Calculated properties

At the BEEF-vdW level, Ga<sub>4</sub>AlP<sub>4</sub>As in Imm2 shows a harmonic mean of the directional hole effective masses of 0.221 mₑ.
At the r2SCAN level, MnZn<sub>12</sub> in Im-3 (same cell size and shape as MnAl<sub>12</sub>) shows a density of electronic states g(E) within roughly 0.4 eV on either side of the Fermi level of 0.356 states/eV per atom, a spin polarization P close to the Fermi level of -8.92 % and a maximum site-projected spin moment of 3.762 μ_B.
At the EV93 level, InPO2S2 in P1 shows a harmonic mean of the directional hole effective masses of 1.478 mₑ.
According to AM05, B2 CoAl in Pm-3m (+1.5% shear strain between [001] and [110]) has a lowest optical phonon frequency at Γ (imaginary shown as negative) of 335.7 1/cm.
According to r2SCAN, In<sub>5</sub>As<sub>4</sub>Sb in R3m (under 1 GPa) has a lowest optical phonon frequency at Γ (imaginary shown as negative) of 28.07 1/cm.
According to r2SCAN, CdMn<sub>2</sub>TiO<sub>6</sub> in R3 has a maximum site-projected spin moment of 4.149 μ_B.
At the r2SCAN level, Pb<sub>2</sub>CdSe<sub>3</sub> in C2/m shows a calculated energy band gap of 0.56 eV.
According to PET-OMAD-S (machine-learned potential), orthorhombic CaCl2 in Pnnm has a bulk elastic modulus of 30 GPa.
At the WC level, Hf3TiIr4 in Imm2 shows a calculated energy band gap of 0.00 eV.
At the HISS level, FeGa2Si in P63/mmc (-1.2% biaxial strain in the (0001) plane) shows a density of electronic states g(E) within roughly 0.2 eV on either side of the Fermi level of 0.257 states/eV per atom, a strain-induced change in total energy of 5.605 meV atom⁻¹ and an average in-plane stress (tensile positive) of -5.941 GPa.
According to mBEEF, ZrAuGe<sub>2</sub> in P4/nmm (remark: doubtful: the cell isn't fully relaxed) has a ΔH<sub>f</sub> of -0.50 eV per atom.
At the r2SCAN level, V2CuCS2 in P3m1 shows a density of electronic states g(E) within roughly 0.2 eV on either side of the Fermi level of 0.433 states/eV per atom, an isotropically averaged Drude plasma energy of 3.085 eV, a ħω_p,ab of 3.574 eV, a Drude plasma energy ħω_p along the c axis of 1.734 eV, a direction-averaged resistivity scaling figure of merit (ρ<sub>0λ</sub>) of 16.74 10⁻¹⁶ Ω m² and a resistivity–mean free path product in the basal plane of 12.90 10⁻¹⁶ Ω m².